{"compound": "hexagonal PdMnGe", "space_group": "P-62m", "system": "(11-21) surface plane, outermost layer PdGe, subsurface Mn and, on the other side, outermost layer 2 Ge, subsurface 2 Mn", "method": "r2SCAN", "average surface energy [J/m^2]": 1.05, "mean surface stress (fxx + fyy)/2 (tension positive) [N/m]": 1.8}
{"compound": "tetragonal CuHfSi2", "space_group": "P4/nmm", "system": "(001) surface plane, outermost layer 2 Cu, subsurface Si and, on the other side, outermost layer Si, subsurface Hf", "method": "r2SCAN", "average surface energy [J/m^2]": 2.07, "mean surface stress (fxx + fyy)/2 (tension positive) [N/m]": 1.1}